[HSE06 on r2SCAN geometries] a-In2O3, O atom (bonded to 4 In; 2.75 Å from the defect) at interstitial H (charge +1; as a hydroxyl; nearest metals In at 2.5 Å, In at 2.5 Å, In at 2.7 Å, In at 2.8 Å and In at 2.9 Å) (remark: such values missed their lab check; a learned potential made the glass): C_Q (e²qQ/h) of ¹⁷O = -2.19 MHz
[HSE06] an N dangling bond (backed by two Al and one Ga) near the interface of SiO2 on the polar faces of Al0.25Ga0.75N, 1.0 Å into the Al0.25Ga0.75N from interface 2, the N face, (000-1), of Al0.25Ga0.75N against SiO2 (remark: one site in one model; this method failed its lab check on Si and SiC): trap energy ET − EV for the 0/-1 transition, with respect to the Al0.25Ga0.75N valence band = 1.78 eV
[HSE06] (001)Si/SiO2 structure (model no. 4), O atom (bonded to 2 Si at 1.63 to 1.66 Å with an angle of 133°; 1.2 Å into the Si from the interface) in a stack (remark: one small model of the interface): q_IAO(O) in the ground state = -0.90 e
[RPBE//rev-vdW-DF2] dissociation of adsorbed AlHCl into adsorbed AlH and Cl on Co(0001) (remark: the saddle is mainly another motion than the bond's breaking): forward barrier Ea,fwd, referenced to the adsorbed reactant = 0.03 eV
[ωB97X-D3(BJ)] the transition state of the gas-phase oxidative addition Ir(CH2CHCH2)(CO)2 + H2 → IrH2(CH2CHCH2)(CO)2, singlet path, step 1 of 2: abs(ν_imag) = 203 cm^-1, overall charge on the first reactant's atoms by Hirshfeld (stockholder) partitioning = -0.04 e
[PBEsol on HSE06 geometries] 4H-SiC, F_C center, 4H polytype, charge +2, spin 1/2, on the quasi-cubic site of C, about Cs symmetry, nucleus: F with 2 Si at 1.87 to 1.90 Å, part of the defect, 2.5 Å from the atom with the most spin (remark: this charge is never the stable one): net spin within the atom's Voronoi cell = 0.113 electrons
[rev-vdW-DF2] splitting of SiF3N(CH3)2* into N(CH3)2* + SiF3* on the mixed nickel/silicon-terminated NiSi(111) surface (remark: not checked against measurements): reaction energy E_rxn, non-interacting separate adsorbates = -0.78 eV
[r2SCAN+rVV10] one Co atom on free-standing monolayer 1H-WSe2 with two neighbouring Se vacancies in the upper face, where it lands from above: QB(Co) = -0.02 e, Hirshfeld magnetic moment of Co = 1.45 Bohr magnetons, M_tot = 1 Bohr magnetons, shortest Co–W interatomic distance = 2.34 Å, shortest Co–Se interatomic distance = 2.50 Å
[r²SCAN] amorphous InGaZnO4 cooled from the melt at 3 K/ps, O atom (bonded to 1 Ga and 2 Zn at 1.80 to 1.98 Å), melt-quench model no. 7, without defects (remark: such values missed their lab check; a learned potential made the glass): C_Q (e²qQ/h) of ¹⁷O = 5.41 MHz, asymmetry parameter η of the electric field gradient tensor = 0.24
[harmonic transition-state theory on optB88-vdW//rev-vdW-DF2] cleavage of nitrogen from surface-bound CCN, with C2 and N both staying adsorbed, on Al3Ta(110) terminated by aluminum (remark: the same calculation in rev-vdW-DF2 missed its lab check on barriers): lg(k_fwd/s⁻¹) at 200 °C = -1.6, lg(k_fwd/s⁻¹) at 300 °C = 0.9, lg(k_fwd/s⁻¹) at 400 °C = 2.7, log10(k_rev/s⁻¹) at 300 °C, per site at unit coverages = 3.2
[PBEsol ΔSCF on r2SCAN+rVV10 geometries] clean AlN(10-10), surface N atom (bonded to H and 3 Al; level with the adsorbate-free surface's top heavy atom) beside reacted acetic acid (split into C2H3O2 (on Al) and H (on N)), coverage 1.08 × 10¹⁴ cm⁻² (remark: its lab check passed, but had no case like this; other products may be lower): N 1s binding energy (referenced to the vacuum level of the adsorbate-free surface, calibrated to one measured line) = 402.66 eV, N 1s relative binding energy (substrate line set to zero) = 1.31 eV
[LAK on r2SCAN+rVV10 geometries] MoSe2 (2H polytype, P63/mmc) containing 5.0×10²⁰ V atoms per cm³ on 3.12% of its Mo lattice sites, layered bulk crystal, periodic neutral dopants, pristine r2SCAN+rVV10 cell, no SOC (remark: the same calculation in HSE06 missed its lab check; the sampled k-points may miss some valleys): conductivity effective mass of the undoped host with an equal hole concentration in jellium = 0.988 m_0, unscreened plasmon energy of the undoped host at matched hole density in a homogeneous neutralizing background = 0.839 eV
[HSE06] zinc-blende Ge0.5Si0.5 in F-43m, No. 216, H_Ge center: H–Si nearest-neighbour bond length for charge -2 = 1.50 Å, hydrogen displacement from the lattice site in the -2 charge state = 1.14 Å
[rev-vdW-DF2] adlayer of N(CH3)2 on the Si termination of Mo3Si(110), A = 1.35 nm² (remark: not checked against measurements): adsorbate formation energy, averaged over all adsorbates at 0.7/nm², with respect to CH4(g), NH3(g) and H2(g) = 0.97 eV, adsorbate formation energy, averaged over all adsorbates at 1.5/nm², with respect to CH4(g), NH3(g) and H2(g) = 0.97 eV, adsorbate formation energy, averaged over all adsorbates at 2.2/nm², with respect to CH4(g), NH3(g) and H2(g) = 0.98 eV, adsorbate formation energy, averaged over all adsorbates at 3.0/nm², with respect to CH4(g), NH3(g) and H2(g) = 0.97 eV, adsorbate formation energy, averaged over all adsorbates at 3.7/nm², with respect to CH4(g), NH3(g) and H2(g) = 1.11 eV, adsorbate formation energy, averaged over all adsorbates at 4.4/nm², with respect to CH4(g), NH3(g) and H2(g) = 1.21 eV
[rev-vdW-DF2] In on Sn's site beside a vacancy of S in free-standing monolayer 1T-SnS2 (remark: a lower bound, as the guest's own compounds aren't counted; not checked against measurements): formation enthalpy of the neutral defect in the Sn-rich limit, with the In chemical potential set by solid In = 0.75 eV, formation enthalpy of the neutral defect in the S-rich limit, with the In chemical potential set by solid In = 0.20 eV
[HSE06] beta-Si3N4 in P6_3/m, No. 176, Sb_N center, charge -1, spin 1/2, on the N site with 3 Si at a mean 1.74 Å, about Cs symmetry, nucleus: N with 3 Si at 1.71 to 1.73 Å, 4.51 Å from the atom with the most spin, mean of 2 alike (remark: this charge is never the stable one): net p-electron spin within the atom's projector augmented-wave sphere = 0.003 electrons